First-principles data

At the PBEsol ΔSCF on r2SCAN+rVV10 geometries level, a surface Pt atom (bonded to 9 Pt, and to W of the adsorbate; 0.1 Å above the adsorbate-free surface's top heavy atom; Pt-Pt 2.74 to 2.86 Å, Pt-adsorbate W 2.89 Å) beside the adsorbed product of the step W(CO)5* → W(CO)4* + CO* (earlier: W(CO)6 dissociates at its bond to CO) on pristine Pt(111) (coverage 0.94 per nm²) (remark: its lab check passed, but had no case like this; the program warned about the relaxation's electronic state; the product may have lower forms) shows a core-level Pt 4f7/2 binding energy (from the Fermi level, calibrated to one measured line) of 70.86 eV and a core-level Pt 4f7/2 binding-energy shift (relative to the substrate's own line) of -0.20 eV.